| Formula | System | Functional | Remark | ΔE$_{uptake}$ of the ligand [eV] |
|---|---|---|---|---|
| fluorinated α-Al2O3(0001), with 10.2 F per nm² | reaction AlI* + F* + HI(g) → AlI2* + HF(g) at a top Al atom (originally bonded to 3 F and 3 O), in a rebuilt form of the surface, 1.37 nm² cell | RPBE//r2SCAN+rVV10 | not checked against measurements; a state may be metastable; the starting site has a lower form; the surface has many rebuilt forms, and lower ones may exist | 0.45 |